DFT results

Within GGA-PBEsol, V_Ag^× (12-fold site) in trigonal Sc3Ag4Ge2 (space group P31m) (27-atom host supercell, chemical potentials taken from the elemental phases) is found to have a formation energy of 0.34 eV.
Ga_Mo^× in tetragonal MoNi9Ga2 (space group P4/mmm) (48-atom host supercell, chemical potentials taken from the elemental phases) was studied in GGA-PBEsol, where its formation energy equals -1.02 eV.
V_Co^× (10-fold site) in monoclinic Y4Co4Ga (space group C2/m) (27-atom host supercell, chemical potentials taken from the elemental phases) was studied in GGA-PBEsol, where its formation energy equals 0.87 eV.
V_Sn^× (6-fold site) in monoclinic La2Ag2Sn3 (space group P2_1/m) (28-atom host supercell, chemical potentials taken from the elemental phases) was studied in r²SCAN, where its formation energy equals 2.17 eV.